{"formula": "removal of one neutral fluorine atom from gaseous WFCl5⁻ to leave WCl5⁻", "xc": "ωB97M-V//ωB97X-D3(BJ)", "remark": "not checked against measurements; far from the other functionals", "dissociation energy at 0 K [eV]": 4.42}
{"formula": "the gas-phase dissociation BCl2(OH2)⁻ (in loosely held pieces) → BCl(OH2) + Cl⁻", "xc": "ωB97M-V//ωB97X-D3(BJ)", "remark": "not checked against measurements; a ligand is only loosely held, with no true bond", "dissociation energy at 0 K [eV]": 1.68}
{"formula": "gas-phase dissociation ZnEt2(NCMe)⁺ → ZnEt(NCMe)⁺ + C2H5", "case": "NCMe: acetonitrile", "xc": "ωB97M-V//ωB97X-D3(BJ)", "remark": "not checked against measurements", "dissociation energy at 0 K [eV]": 0.58}
{"formula": "gas-phase dissociation Ta(NEt)F3⁺ → TaF3 + NEt⁺ (rearranged)", "xc": "ωB97M-V//ωB97X-D3(BJ)", "remark": "not checked against measurements", "dissociation energy at 0 K [eV]": 3.24}
{"formula": "gas-phase elimination of an atomic bromine anion from AlBr3⁻ to leave AlBr2", "xc": "ωB97M-V//ωB97X-D3(BJ)", "remark": "not checked against measurements", "dissociation energy at 0 K [eV]": 2.38}
{"formula": "gas-phase dissociation Si(vinyl)Cl2⁻ → Si(vinyl)Cl⁻ + Cl", "xc": "ωB97M-V//ωB97X-D3(BJ)", "remark": "not checked against measurements", "dissociation energy at 0 K [eV]": 4.51}
{"formula": "fragmentation of gas-phase Pt(C2H4)(CO)3⁺ to CO⁺ and neutral Pt(C2H4)(CO)2", "xc": "ωB97M-V//ωB97X-D3(BJ)", "remark": "not checked against measurements", "dissociation energy at 0 K [eV]": 6.63}
{"formula": "gas-phase dissociation SeMe(SiH3)⁺ → Se(SiH3) + CH3⁺", "xc": "ωB97M-V//ωB97X-D3(BJ)", "remark": "not checked against measurements", "dissociation energy at 0 K [eV]": 3.85}
{"formula": "gas-phase dissociation WF5(SMe)⁺ → WF4(SMe)⁺ + F", "xc": "ωB97M-V//ωB97X-D3(BJ)", "remark": "not checked against measurements", "dissociation energy at 0 K [eV]": 3.23}
{"formula": "Ir(CO)3(NO)⁻(g) → Ir(CO)2(NO)⁻(g) + CO(g)", "xc": "ωB97M-V//ωB97X-D3(BJ)", "remark": "not checked against measurements", "dissociation energy at 0 K [eV]": 0.57}
{"formula": "gas-phase dissociation ZrF4(CO)⁺ (in loosely held pieces) → ZrF3(CO) + F⁺", "xc": "ωB97M-V//ωB97X-D3(BJ)", "remark": "not checked against measurements; DFT may falsely share the charge between the ion's pieces", "dissociation energy at 0 K [eV]": 11.69}
{"formula": "the gas-phase dissociation SiF(NH2)2⁺ → Si(NH2)2 + F⁺", "xc": "ωB97M-V//ωB97X-D3(BJ)", "remark": "not checked against measurements", "dissociation energy at 0 K [eV]": 15.61}
{"formula": "removal of one neutral chlorine atom from gaseous GeH3Cl⁻ to leave GeH3⁻", "xc": "ωB97M-V//ωB97X-D3(BJ)", "remark": "not checked against measurements", "dissociation energy at 0 K [eV]": 2.63}
{"formula": "fragmentation of gas-phase Mo(C2H4)(CO)5⁺ to C2H4⁺ and neutral Mo(CO)5", "xc": "ωB97M-V//ωB97X-D3(BJ)", "remark": "not checked against measurements; far from the other functionals", "dissociation energy at 0 K [eV]": 3.96}
{"formula": "gas-phase elimination of an atomic chlorine anion from BClI⁻ to leave BI", "xc": "ωB97M-V//ωB97X-D3(BJ)", "remark": "not checked against measurements", "dissociation energy at 0 K [eV]": 1.85}
{"formula": "the gas-phase dissociation Hf(NMe2)(OH)2⁻ → Hf(NMe2)(OH)⁻ + OH", "xc": "ωB97M-V//ωB97X-D3(BJ)", "remark": "not checked against measurements", "dissociation energy at 0 K [eV]": 5.70}
{"formula": "dissociation of gaseous SnHCl2⁺ into isomerized SnHCl⁺ and atomic Cl", "xc": "ωB97M-V//ωB97X-D3(BJ)", "remark": "not checked against measurements", "dissociation energy at 0 K [eV]": 2.73}
{"formula": "removal of one neutral oxygen atom from gaseous AsO2H⁻ to leave As(O)H⁻", "xc": "ωB97M-V//ωB97X-D3(BJ)", "remark": "not checked against measurements", "dissociation energy at 0 K [eV]": 4.24}
{"formula": "gas-phase elimination of an atomic bromine anion from SiFCl2Br⁻ to leave SiFCl2", "xc": "ωB97M-V//ωB97X-D3(BJ)", "remark": "not checked against measurements", "dissociation energy at 0 K [eV]": 1.59}
{"formula": "the gas-phase dissociation GeOBr⁺ (rearranged) → GeO⁺ + Br", "xc": "ωB97M-V//ωB97X-D3(BJ)", "remark": "not checked against measurements", "dissociation energy at 0 K [eV]": 2.76}
{"formula": "gas-phase dissociation SiH(OMe)⁺ → SiH + OCH3⁺ (rearranged)", "xc": "ωB97M-V//ωB97X-D3(BJ)", "remark": "not checked against measurements", "dissociation energy at 0 K [eV]": 3.41}
{"formula": "gas-phase dissociation TiCl2(OEt)⁺ → TiCl(OEt) + Cl⁺", "xc": "ωB97M-V//ωB97X-D3(BJ)", "remark": "not checked against measurements", "dissociation energy at 0 K [eV]": 9.46}
{"formula": "gas-phase dissociation P(iPr)Cl2⁺ → PCl2⁺ + iPr", "xc": "ωB97M-V//ωB97X-D3(BJ)", "remark": "not checked against measurements", "dissociation energy at 0 K [eV]": 2.52}
{"formula": "gas-phase elimination of an atomic fluorine anion from CF2⁻ to leave CF", "xc": "ωB97M-V//ωB97X-D3(BJ)", "remark": "not checked against measurements", "dissociation energy at 0 K [eV]": 2.19}
{"formula": "gas-phase elimination of an atomic chlorine anion from WCl3Br⁻ to leave WCl2Br", "xc": "ωB97M-V//ωB97X-D3(BJ)", "remark": "not checked against measurements", "dissociation energy at 0 K [eV]": 2.58}
{"formula": "gas-phase elimination of an atomic chlorine anion from IrF2Cl⁻ to leave IrF2", "xc": "ωB97M-V//ωB97X-D3(BJ)", "remark": "not checked against measurements; a ground state's spin is unsure", "dissociation energy at 0 K [eV]": 2.01}
{"formula": "gas-phase dissociation TaCl4(dmp)⁻ → TaCl3(dmp)⁻ + Cl", "case": "dmp: 3-dimethylaminopropyl", "xc": "ωB97M-V//ωB97X-D3(BJ)", "remark": "not checked against measurements", "dissociation energy at 0 K [eV]": 4.62}
{"formula": "gas-phase dissociation SnH2(iPr)⁺ → SnH(iPr) + H⁺", "xc": "ωB97M-V//ωB97X-D3(BJ)", "remark": "not checked against measurements", "dissociation energy at 0 K [eV]": 8.59}
{"formula": "fragmentation of gas-phase Bi(SH)2⁺ to SH⁺ and neutral Bi(SH)", "xc": "ωB97M-V//ωB97X-D3(BJ)", "remark": "not checked against measurements", "dissociation energy at 0 K [eV]": 5.04}
{"formula": "gas-phase dissociation BMe2(NCO)⁻ → BMe2⁻ + NCO", "xc": "ωB97M-V//ωB97X-D3(BJ)", "remark": "not checked against measurements; the ion is at best metastable", "dissociation energy at 0 K [eV]": 5.51}
{"formula": "gas-phase dissociation SiI(NMe2)⁻ → Si(NMe2)⁻ + I", "xc": "ωB97M-V//ωB97X-D3(BJ)", "remark": "not checked against measurements; a ground state's spin is unsure", "dissociation energy at 0 K [eV]": 3.58}
{"formula": "[As(CF3)]⁻ → CF3 + As⁻ (gas phase)", "xc": "ωB97M-V//ωB97X-D3(BJ)", "remark": "not checked against measurements", "dissociation energy at 0 K [eV]": 3.38}